{"formula": "InGaZnO₄ in the amorphous phase", "case": "O atom (of a hydroxyl; neighbours Zn at 2.00 Å (which has 4 O), In at 2.17 Å (3 O); H at 0.976 Å; 0.98 Å from the defect) at interstitial H (charge -1; as a hydroxyl; nearest metals In at 2.6 Å, Zn at 2.6 Å, Ga at 2.7 Å, Ga at 2.8 Å and In at 3.0 Å)", "xc": "LAK on r²SCAN geometries", "remark": "such values missed their lab check; a learned potential made the glass; metals trap two of the electrons, and in HSE06 such forms are almost never as stable as charge +1; includes a lasting rearrangement of the glass", "electric quadrupole coupling constant C_Q of the O-17 nucleus [MHz]": 6.57, "EFG tensor asymmetry": 0.80}